DFT results

Task: estimate the PBEsol result for tetragonal WSi2 in I4/mmm (C11b, (001) biaxial tension, in-plane ε_1 = ε_2, out-of-plane σ_3 = 0).
Answer: average biaxial true stress at 12% equibiaxial strain 36.7 GPa

Q: What does CCSD(T)//ωB97X-D3(BJ) give for the electron-induced dipolar dissociation of gaseous SnO(OH) into SnO⁺ and OH⁻ (remark: not checked against measurements)?
A: The thermochemical threshold at 0 K is 9.75 eV.

Q: What does r2SCAN give for a nitrogen interstitial defect in m-HfO2 (remark: the spin is unsure; a lower state may be missing; the guest may have taken a host atom's site)?
A: The number of unpaired spins in charge state -3 is 0.0.

Q: What does HSE06 ΔSCF on r2SCAN geometries give for the vacancy-gallium pair (V_N–Ga_Al) in wurtzite AlN (charge -1, atom: Al with 3 N at 1.90 to 1.96 Å, 1.8 Å from the defect) (remark: such values missed their lab check, which had only other elements)?
A: The binding-energy shift of the Al 2p photoemission peak from its position in the defect-free material is -0.92 eV.

Q: What does PBEsol give for the band of the Si-H stretch of SiH bonded to three Si (3 modes per cell) at the reacting site before the step N-H* + HfCl4 → N-HfCl3* + HCl on (NH2 + H)/Si(100)-(2×1) with one pair on every dimer and all pairs oriented alike along the row (lateral cell size 1.2 nm²) (remark: not checked against measurements)?
A: The IR intensity per cell with the field normal to the surface is 54 km/mol.

Q: What does r2SCAN on r2SCAN+rVV10 geometries give for a surface Si atom (bonded to 3 O, and to N of the adsorbate; 1.4 Å below the adsorbate-free surface's top heavy atom) beside reacted ZrCp(NMe2)3 (split into C9H17N2Zr (on O) and C2H6N (on Si)) on dried amorphous SiO2 substrate with exposed, strained silicon sites and 1.4 × 10¹⁴ free OH groups per cm² (0.69 nm⁻² coverage) (remark: one small patch, and a learned potential made the glass; the surface is metastable, as it has a lower form; other products may be lower)?
A: The ground-state Bader charge of Si is 3.20 e and the Bader charge on Si in the core-hole state, including the charge of the hole is 3.39 e.

Q: What does LDA on r2SCAN+rVV10 geometries give for an unsupported 6-cation-layer Hf0.5Zr0.5O2 (001) slab cleaved from the monoclinic P21/c phase (alternating Hf and Zr planes, 4 H2O adsorbed per 27 Å² cell on each surface) (remark: not checked against measurements; some molecules are loosely bound and turn easily; sensitive to the arrangement of H)?
A: The size of the vacuum-level shift from one face to the other is 1.51 eV.

Task: estimate the r2SCAN+rVV10 with PBEsol's Born charges and ε∞ result for the Ruddlesden-Popper form of Ca2ZrO4 (stress-free, space group Pbca, the ideal Ruddlesden-Popper cell's axes a ≤ b, single domain at 0 K and fixed strain) (remark: not checked against measurements).
Answer: b-axis relative permittivity between −1 and +1 MV/cm 22.7, field-induced polarization along b at 1 MV/cm 1.92 μC/cm2 and energy storage density at 1 MV/cm along b 0.96 J/cm³

Task: estimate the r2SCAN+rVV10 result for Zr-doped SrTiO3 perovskite (1 Zr replacing Ti per 4 f.u.) ((001)-oriented film under -2% biaxial strain, space group P4) (remark: not checked against measurements; for one orientation of the dopants).
Answer: average bond length d_av of Sr 2.712 Å, shortest Sr bond length 2.545 Å, effective CN of Sr atoms 10.5, maximum displacement of strontium atoms from their ideal sites 0.13 Å, average bond length d_av of Zr 2.063 Å and shortest Zr bond length 2.051 Å

Task: estimate the r2SCAN-D4//ωB97X-D3(BJ) result for the gas-phase ion-pair formation e⁻ + TiCp(NH2) → TiCp⁺ + NH2⁻ + e⁻ (remark: not checked against measurements).
Answer: thermochemical threshold at 0 K 9.16 eV

Q: What does PBE0-D3(BJ)//ωB97X-D3(BJ) give for the gas-phase dissociation Pd(acac)2 → Pd(acac) + acac (acac: acetylacetonato) (remark: not checked against measurements)?
A: The bond dissociation energy at 0 K is 3.44 eV.

Q: What does HSE06 (partly with r2SCAN force constants) + T-matrix and Boltzmann transport give for a germanium-on-silicon substitution in 4H-SiC in P6_3mc (4H, hex. Si lattice site, uncharged, 1E+20 defects/cc) (remark: the same calculation in r2SCAN missed its lab check)?
A: The mean phonon relaxation rate due to defect scattering at 2 THz is 0.22 ns⁻¹, the mean phonon relaxation rate due to defect scattering at 3 THz is 1.4 ns⁻¹, the mean phonon relaxation rate due to defect scattering at 4 THz is 7.1 ns⁻¹, the mean phonon relaxation rate due to defect scattering at 6 THz is 170 ns⁻¹, the mean phonon relaxation rate due to defect scattering at 8 THz is 110 ns⁻¹ and the mean phonon relaxation rate due to defect scattering at 12 THz is 57 ns⁻¹.

Q: What does rev-vdW-DF2 give for EtCpH adsorbed on Si-terminated IrSi(011) (axes b < a < c) (EtCpH: 1-ethylcyclopentadiene)?
A: The nearest-neighbour C_ads–Si_surf distance is 1.91 Å, the nearest-neighbour C_ads–Ir_surf distance is 2.34 Å and the largest C-C bond length inside the adsorbate is 1.56 Å.

Q: What does r2SCAN with semicore states give for an In atom (bonded to 5 O at 2.11 to 2.31 Å) in amorphous In-Ga-Zn-O (In:Ga:Zn = 3:1:2) (sample 5, generated by quenching, no defect introduced) (remark: such values missed their lab check, which had only other elements; a learned potential made the glass)?
A: The ¹¹⁵In C_Q is -174 MHz.

Task: estimate the PBE0-D3(BJ) result for gaseous [B(tBu)3]2.
Answer: molecular dipole moment 0.00 D, ε_HOMO -7.47 eV, theoretical H-L gap 6.70 eV, vibrational zero-point energy 1951.8 kJ mol⁻¹, standard molar entropy at 298 K 859 J/(mol K) and harmonic wavenumber of the strongest infrared band 3036 cm⁻¹

Q: What does unimolecular rate theory on ωB97M-V//PBE0-D3(BJ) give for gaseous WO2I2 (10 Pa in 100 Pa of N2) (remark: this method missed its lab check on main-group rates)?
A: The log10 of an upper bound on the total one-step unimolecular decomposition rate in s⁻¹ at 100 °C is -24.2, the log10 of an upper bound on the total one-step unimolecular decomposition rate in s⁻¹ at 200 °C is -16.1, the log10 of an upper bound on the total one-step unimolecular decomposition rate in s⁻¹ at 300 °C is -11.0, the log10 of an upper bound on the total one-step unimolecular decomposition rate in s⁻¹ at 400 °C is -7.5 and the temperature at which the upper bound on the total single-step unimolecular decomposition rate constant reaches 0.01 s⁻¹ is 670 °C.

Q: What does RPBE//r2SCAN+rVV10 give for the etch step *IrO2 + *O → IrO3(g) (the Ir is an adatom, and takes O from the terrace) on Ir(111) with 1.0 O/nm² on the terrace (lateral cell area of 1.02 nm²) (remark: not checked against measurements)?
A: The reaction energy with the adsorbed products as the final state is 0.91 eV.

Q: What does ωB97X-D3(BJ) give for gaseous In(SiMe3)Cl2⁺ (doublet, cation of: dichloro(trimethylsilyl)indium)?
A: The d(In–Si) is 2.791 Å, the In–Cl interatomic distance (central atom to ligand) is 2.262 Å, the angle between two In–Cl bonds is 139 °, the smallest angle subtended at indium by its chlorine and silicon neighbours is 107 ° and the largest angle subtended at In by Cl and Si is 114 °.

Task: estimate the HSE06+D3(BJ) result for interstitial H near the interface of amorphous HfO2 on monolayer WSe2 (0.4 Å into the monolayer WSe2 from interface 1, bonded to 1 O at charge +1, bonded to 1 Hf at charge -1) (remark: one site in one model; its depth differs with its charge).
Answer: total spin magnetization in charge state +1 0.00 μ_B, minimum bond length at the H atom (H–O bond), charge state +1 0.966 Å and IAO charge of the H atom, charge state +1 0.39 e

Task: estimate the RPBE result for Au self-diffusion along the Σ5 (310)[001] symmetric tilt boundary in fcc Au (remark: the same calculation in r2SCAN missed its lab check; may depend on the cell's width).
Answer: vacancy migration barrier along [1-30] (Au vacancy) 0.32 eV

Task: estimate the r2SCAN result for an O atom (bonded to 3 Ga; 2.93 Å from the defect) at interstitial H (charge -1; as a hydroxyl; nearest metals Ga at 2.6 Å, Ga at 2.6 Å, Ga at 2.8 Å, Ga at 2.9 Å and Ga at 3.1 Å) in amorphous Ga2O3 (a-Ga2O3) (remark: such values missed their lab check; a learned potential made the glass; metals trap two of the electrons, and in HSE06 such forms are almost never as stable as charge +1; includes a lasting rearrangement of the glass).
Answer: ¹⁷O quadrupolar coupling constant C_Q 5.98 MHz and electric field gradient asymmetry parameter 0.29

Task: estimate the HISS result for a dangling bond of N3≡Si• type near the GaN(1-100)/Si3N4 interface (5.0 Å into the amorphous Si3N4 from interface 2, total charge 0, reaction: Si• + H2 → Si-H + H) (remark: one path at one site in one model; the bonds that change differ from those named; the released atom ends up bonded, not free; an end point may not be fully relaxed; not checked against measurements).
Answer: initial-state energy on the reaction path, measured from the bare neutral dangling bond and isolated H2 0.62 eV, TS energy referenced to the separated reactants, neutral dangling bond and gas-phase H2 1.04 eV and asymptotic reaction energy (separated reactants to separated products) 0.65 eV

Task: estimate the r2SCAN+rVV10//rev-vdW-DF2 result for the reaction MoOI2* → MoI2* + O* on Mo(111) (remark: the same calculation in rev-vdW-DF2 missed its lab check; a bond is so stretched that an adsorbate may be little more than its pieces).
Answer: energy barrier for the surface reaction from the adsorbed initial state 0.79 eV

Q: What does HSE06 (relaxed in HSE06) + transition-state theory with r2SCAN prefactors give for O vacancy in amorphous In–Ga–Zn–O with a cation ratio In:Ga:Zn of 1:4:1 (174-atom supercell, sample 4) (remark: a learned potential made the glass; not checked against measurements)?
A: The log10 defect diffusivity (cm²/s), 100 °C, E_F at conduction band minimum, trapping at q = 0 is -22.5, the log10 defect diffusivity (cm²/s), 200 °C, E_F at conduction band minimum, trapping at q = 0 is -17.7, the log10 defect diffusivity (cm²/s), 300 °C, E_F at conduction band minimum, trapping at q = 0 is -14.7 and the log10 defect diffusivity (cm²/s), 400 °C, E_F at conduction band minimum, trapping at q = 0 is -12.5.